Simulation summary

Formula, Space group, Functional, Result
Sc6Cu7BiO14, R-3, "the study of doping limits (r2SCAN, against HSE06's band edges)", p-type dopability limit above the valence band edge 0.20 eV; n-type doping limit below the conduction band minimum 2.05 eV
AlInS2, C2/c, "the study of doping limits (r2SCAN, against HSE06's band edges)", p-type dopability limit above the valence band edge 0.99 eV